First-principles data

When the gas-phase reaction Hf(nPr)(NMe2)3 → Hf(NMe2)3 + nPr is calculated with PBE0-D3(BJ) (remark: not checked against measurements), the bond dissociation enthalpy at 298 K is 301.5 kJ/mol and the reaction entropy at 298 K and 1 bar is 194 J/(mol K).
We ran r²SCAN-D4//PBE0-D3(BJ) on the gas-phase reaction ScCl3(py) → ScCl3 + pyridine (py: pyridine) (remark: not checked against measurements) and found that its bond dissociation enthalpy at 298 K is 164.3 kJ/mol.
When the gas-phase reaction GeHF3 → GeHF2 + F is calculated with ωB97M(2)//PBE0-D3(BJ), the bond dissociation enthalpy at 298 K is 535.2 kJ/mol.
When the gas-phase reaction InCl2(Me-amd) → InCl(Me-amd) + Cl (Me-amd: N,N'-dimethylacetamidinato) is calculated with r²SCAN-D4//PBE0-D3(BJ) (remark: not checked against measurements), the bond dissociation enthalpy at 298 K is 387.2 kJ/mol.
We ran ωB97M-V//PBE0-D3(BJ) on the gas-phase reaction InH2(NiPr2) → InH2 + NiPr2 (remark: not checked against measurements) and found that its bond dissociation enthalpy at 298 K is 263.0 kJ/mol, its Gibbs energy of reaction at 298 K and 1 bar is 210 kJ/mol, its Gibbs energy of reaction at 500 K and 1 bar is 174 kJ/mol and its Gibbs energy of reaction at 700 K and 1 bar is 139 kJ/mol.
When the gas-phase reaction MoCl5(OMe) → MoCl5 + OMe is calculated with ωB97M-V//PBE0-D3(BJ) (remark: not checked against measurements; unsure, as CCSD(T) disagrees), the bond dissociation enthalpy at 298 K is 157.8 kJ/mol, the Gibbs energy of reaction at 298 K and 1 bar is 106 kJ/mol, the Gibbs energy of reaction at 500 K and 1 bar is 71 kJ/mol and the Gibbs energy of reaction at 700 K and 1 bar is 36 kJ/mol.
We ran ωB97M-V//PBE0-D3(BJ) on the gas-phase reaction ZnCl(NEt2) → ZnCl + NEt2 (remark: not checked against measurements; unsure, as CCSD(T) disagrees) and found that its bond dissociation enthalpy at 298 K is 287.6 kJ/mol, its Gibbs energy of reaction at 298 K and 1 bar is 237 kJ/mol, its Gibbs energy of reaction at 500 K and 1 bar is 202 kJ/mol and its Gibbs energy of reaction at 700 K and 1 bar is 166 kJ/mol.
We ran ωB97M-V//PBE0-D3(BJ) on the gas-phase reaction La(OMe)3 → La(OMe)2 + OMe (remark: not checked against measurements) and found that its bond dissociation enthalpy at 298 K is 449.2 kJ/mol, its Gibbs energy of reaction at 298 K and 1 bar is 407 kJ/mol, its Gibbs energy of reaction at 500 K and 1 bar is 374 kJ/mol and its Gibbs energy of reaction at 700 K and 1 bar is 342 kJ/mol.
When the gas-phase reaction ZrH(OMe)3 → Zr(OMe)3 + H is calculated with PBE0-D3(BJ) (remark: not checked against measurements), the bond dissociation enthalpy at 298 K is 298.1 kJ/mol and the reaction entropy at 298 K and 1 bar is 127 J/(mol K).
We ran r²SCAN-D4//PBE0-D3(BJ) on the gas-phase reaction Sb(NMe2) → Sb + NMe2 (remark: not checked against measurements; a ground state's spin is unsure) and found that its bond dissociation enthalpy at 298 K is 175.1 kJ/mol.
We ran CCSD(T)//PBE0-D3(BJ) on the gas-phase reaction Zn(NMe2)(OiPr) → Zn(NMe2) + OiPr (remark: not checked against measurements) and found that its bond dissociation enthalpy at 298 K is 386.1 kJ/mol.
We ran PBE0-D3(BJ) on the gas-phase reaction BH2(OMe) → BH(OMe) + H (remark: not checked against measurements) and found that its bond dissociation enthalpy at 298 K is 418.0 kJ/mol and its reaction entropy at 298 K and 1 bar is 119 J/(mol K).
When the gas-phase reaction AlMe3 → AlMe2 + Me is calculated with ωB97M-V//PBE0-D3(BJ) (remark: not checked against measurements), the bond dissociation enthalpy at 298 K is 356.5 kJ/mol, the Gibbs energy of reaction at 298 K and 1 bar is 312 kJ/mol, the Gibbs energy of reaction at 500 K and 1 bar is 280 kJ/mol and the Gibbs energy of reaction at 700 K and 1 bar is 248 kJ/mol.
When the gas-phase reaction YCl2(hmds) → YCl2 + hmds (hmds: bis(trimethylsilyl)amido) is calculated with CCSD(T)//PBE0-D3(BJ) (remark: not checked against measurements), the bond dissociation enthalpy at 298 K is 512.0 kJ/mol.
When the gas-phase reaction Hf(allyl)(NMe2)3 → Hf(NMe2)3 + allyl is calculated with ωB97M(2)//PBE0-D3(BJ) (remark: not checked against measurements), the bond dissociation enthalpy at 298 K is 295.4 kJ/mol.
When the gas-phase reaction AlH2(NiPr2) → AlH2 + NiPr2 is calculated with ωB97M-V//PBE0-D3(BJ) (remark: not checked against measurements), the bond dissociation enthalpy at 298 K is 397.1 kJ/mol, the Gibbs energy of reaction at 298 K and 1 bar is 343 kJ/mol, the Gibbs energy of reaction at 500 K and 1 bar is 307 kJ/mol and the Gibbs energy of reaction at 700 K and 1 bar is 272 kJ/mol.
When the gas-phase reaction PH2(OSiMe3) → PH2 + OSiMe3 is calculated with r²SCAN-D4//PBE0-D3(BJ) (remark: not checked against measurements), the bond dissociation enthalpy at 298 K is 357.1 kJ/mol.
When the gas-phase reaction SeHMe → SeH + Me is calculated with r²SCAN-D4//PBE0-D3(BJ), the bond dissociation enthalpy at 298 K is 247.5 kJ/mol.
We ran PBE0-D3(BJ) on the gas-phase reaction AsH2Cl → AsH2 + Cl and found that its bond dissociation enthalpy at 298 K is 309.2 kJ/mol and its reaction entropy at 298 K and 1 bar is 122 J/(mol K).
When the gas-phase reaction InMe2(dmp) → InMe(dmp) + Me (dmp: 3-dimethylaminopropyl) is calculated with CCSD(T)//PBE0-D3(BJ) (remark: not checked against measurements), the bond dissociation enthalpy at 298 K is 276.0 kJ/mol.
We ran CCSD(T)//PBE0-D3(BJ) on the gas-phase reaction InMe2(NEtMe) → InMe2 + NEtMe (remark: not checked against measurements) and found that its bond dissociation enthalpy at 298 K is 270.9 kJ/mol.
We ran ωB97M(2)//PBE0-D3(BJ) on the gas-phase reaction LaCp2(SiMe3) → LaCp2 + SiMe3 (remark: not checked against measurements) and found that its bond dissociation enthalpy at 298 K is 228.9 kJ/mol.
When the gas-phase reaction In(acnac)3 → In(acnac)2 + acnac (acnac: 4-methylamino-3-penten-2-onato) is calculated with r²SCAN-D4//PBE0-D3(BJ) (remark: not checked against measurements), the bond dissociation enthalpy at 298 K is 343.6 kJ/mol.
When the gas-phase reaction SnCl2(C2H4) → SnCl2 + C2H4 is calculated with r²SCAN-D4//PBE0-D3(BJ) (remark: not checked against measurements; a ligand is only loosely held), the bond dissociation enthalpy at 298 K is 33.8 kJ/mol.
When the gas-phase reaction SbH2Br → SbH2 + Br is calculated with ωB97M-V//PBE0-D3(BJ), the bond dissociation enthalpy at 298 K is 254.8 kJ/mol, the Gibbs energy of reaction at 298 K and 1 bar is 219 kJ/mol, the Gibbs energy of reaction at 500 K and 1 bar is 195 kJ/mol and the Gibbs energy of reaction at 700 K and 1 bar is 171 kJ/mol.
We ran ωB97M(2)//PBE0-D3(BJ) on the gas-phase reaction SnH3(nPr) → SnH3 + nPr and found that its bond dissociation enthalpy at 298 K is 278.3 kJ/mol.
We ran r²SCAN-D4//PBE0-D3(BJ) on the gas-phase reaction V(NiPr2)4 → V(NiPr2)3 + NiPr2 (remark: not checked against measurements) and found that its bond dissociation enthalpy at 298 K is 211.8 kJ/mol.
When the gas-phase reaction Hf(NMe2)2(OiPr)2 → Hf(NMe2)(OiPr)2 + NMe2 is calculated with PBE0-D3(BJ) (remark: not checked against measurements), the bond dissociation enthalpy at 298 K is 362.7 kJ/mol and the reaction entropy at 298 K and 1 bar is 184 J/(mol K).
We ran CCSD(T)//PBE0-D3(BJ) on the gas-phase reaction SiH3(SiCl3) → SiH3 + SiCl3 and found that its bond dissociation enthalpy at 298 K is 323.6 kJ/mol.
When the gas-phase reaction Ru(CO)4(NMe3) → Ru(CO)4 + NMe3 is calculated with PBE0-D3(BJ) (remark: this method missed its lab check), the bond dissociation enthalpy at 298 K is 102.7 kJ/mol and the reaction entropy at 298 K and 1 bar is 188 J/(mol K).
When the gas-phase reaction RuCpMe(CO)2 → RuCp(CO)2 + Me is calculated with ωB97M(2)//PBE0-D3(BJ) (remark: not checked against measurements), the bond dissociation enthalpy at 298 K is 246.2 kJ/mol.
We ran PBE0-D3(BJ) on the gas-phase reaction Mo(NEt2)6 → Mo(NEt2)5 + NEt2 (remark: not checked against measurements; a species has a lower, rearranged form) and found that its bond dissociation enthalpy at 298 K is 92.7 kJ/mol and its reaction entropy at 298 K and 1 bar is 254 J/(mol K).